Simulation summary

According to r²SCAN+rVV10, Co1 Ni1 O6 Y2 (R-3) (remark: doubtful) has a calculated maximum gap around the Fermi energy of 0.340 eV. According to LC-ωPBE, P on the Se site in C4 Hg1 Mn1 N4 Se4 (P1) (1 out of 8) (remark: doubtful: the run may have ended in a false, metastable or unconverged electronic or spin state) has a calculated maximum gap around the Fermi energy of 6.880 eV, a calculated E_LUMO − E_HOMO of 6.880 eV and a net spin magnetic moment per cell of 11 μB. At the DFT-HSE06 level, Ag on the Ta site in double perovskite strontium aluminum tantalate (1 out of 4) shows a calculated maximum gap around the Fermi energy of 3.340 eV and a calculated E_LUMO − E_HOMO of 1.789 eV. At the GW (G0W0 from PBE) level, Ge on the Te site (site 1 of 5) in Ga7 Te10 (R32) (1 out of 20) shows a calculated maximum gap around the Fermi energy of 0.914 eV.